First-principles data

| formula | symmetry | functional | DOS within ~0.4 eV of EF [states/eV per atom] |
|---|---|---|---|
| Nb13W3 | Amm2, orthorhombic | r2SCAN+SOC | 1.137 |